Simulation summary

AgORb in I4/mmm (-1% biaxial strain parallel to (001)) was studied in DFT-PBEsol, where its computed smallest direct gap equals 1.559 eV.

HfGeO4 (hafnium germanate) in Cmmm was studied in DFT-PBE (remark: without LO-TO splitting), where its highest zone-center phonon frequency equals 774 cm-1.